Simulation summary

[Te(C6H4O2)(OH)2] in aqueous solution, seesaw, singlet, ligand bound by 2 phenolic O; ligand, in any protonation state: catecholate / B3LYP-D4/C-PCM with no outer waters / shortest bond length from Te to the ligand's phenolic O: 2.011 Å / longest bond length from Te to the ligand's phenolic O: 2.120 Å / shortest Te–O(hydroxo) bond distance: 1.975 angstrom / longest Te–OH bond length: 2.018 angstrom